First-principles data

[DFT-r2SCAN] Sc3Fe [Cmcm]: plasma frequency = 1.45 eV, root mean square (RMS) electron velocity on the Fermi surface = 1.52 ×10⁵ m/s, resistivity–mean free path product (ρλ) = 39.4 ×10⁻¹⁶ Ω m², smallest principal plasma frequency = 1.27 eV, maximum plasma frequency = 1.67 eV, ρλ along the most favorable axis = 30.5 ×10⁻¹⁶ Ω m²
[DFT-r2SCAN] Pd8PtV2 [C2/m]: V_zz(V) = 1.06 ×10²¹ V/m², (V_xx − V_yy)/V_zz at the V site = 0.83, V NQCC (absolute value) = 1.33 MHz, highest V NQR frequency = 0.264 MHz